DFT results

- tetragonal polymorph of ZrO$_2$ (P42/nmc) with 12.5% of its cation sites taken by Sc and 6.25% by W, zero pressure, one Zr$_{26}$Sc$_4$W$_2$O$_{64}$ SQS: HSE06 on r2SCAN+rVV10 geometries (remark: not checked against measurements) calculated E$_{gap}$ (counting any defect levels) 4.40 eV
- BN [F-43m], C on B's site next to Mg on B's site, charge 0: r²SCAN QTAIM charge of a single N atom 3.0 Å away from the defect centre -2.23 e, avg. Bader charge (2 B sites, 3.4 Å from defect center) 2.19 e, QTAIM charge of a single B atom 3.8 Å away from the defect centre 2.20 e